Computed values

Task: estimate the r²SCAN, against HSE06's band edges result for interstitial cobalt (Co_i) in SnZr3O8 [P-43m, cubic].
Answer: donor depth below E_c 1.18 eV, defect acceptor level above the valence band edge 4.76 eV and deepest defect level measured from the nearest band edge 2.20 eV

Task: estimate the PBEsol result for Ga3Pt2 [P-3m1, trigonal].
Answer: bulk elastic modulus 152 GPa

Task: estimate the r²SCAN result for Gd3Y5O12 [R-3].
Answer: mean atomic volume 15.2 Å³/atom

Task: estimate the r²SCAN+U result for orthorhombic CuSrO2.
Answer: formation energy per atom -1.99 eV atom⁻¹

Q: What does r²SCAN give for In3Ag3Mg [R-3m, rhombohedral]?
A: The formation energy per atom is -0.03 eV atom⁻¹.

Task: estimate the r²SCAN result for the (103) facet of TiHf2N [Immm, orthorhombic].
Answer: surface formation energy 1.92 J m-2

Task: estimate the r²SCAN+rVV10 result for the (100) surface of Ag2HgGeTe2Se2 [C2].
Answer: semilocal electron affinity χ = E_vac − E_C 4.61 eV and semilocal ionization energy 4.87 eV

Q: What does r²SCAN give for ordered Mg1.5Cd1.5Rh [P-62m, hexagonal]?
A: The net magnetic moment μ is 0.00 μB/atom.

Q: What does HSEsol give for Ag2GaAlSe4 [I-4]?
A: The calculated minimum direct band gap is 1.79 eV, the calculated electronic band gap E_g with SOC included is 1.74 eV, the density is 5.42 g/cm^3 and the energy relative to the most stable decomposition products is 1 meV/atom.

Q: What does r²SCAN give for V3Ga2O8 [Cmce, orthorhombic]?
A: The density is 5.04 g/cm^3, the energy relative to the most stable decomposition products is 37 meV/atom and the cohesive energy of the solid is 5.67 eV atom⁻¹.

Task: estimate the r²SCAN result for Al8In3BP12 [P1, triclinic].
Answer: mean atomic volume 20.8 Å³/atom

Task: estimate the r²SCAN result for CdBeGe2P4 [I-4, tetragonal].
Answer: optical dielectric constant entering the Fröhlich polaron model 10.39, static dielectric constant used in the polaron calculation 12.1 and average LO phonon energy 46 meV

Q: What does r²SCAN give for interstitial Fe in Ca2ScO3 [Immm] (remark: with the framework broken)?
A: The single-atom iron binding energy in the host is -5.21 eV.

Task: estimate the r²SCAN result for the (301) facet of RhAcSr [Pnma, orthorhombic].
Answer: surface formation energy 0.55 J m-2

Q: What does r²SCAN+rVV10 give for the (100) surface of La2Ni7Al3 [P2/m] (no spin)?
A: The surface formation energy is 1.76 J m-2.

Task: estimate the r²SCAN+rVV10 result for the (110) surface of TiPdSb [F-43m].
Answer: workfunction 4.46 eV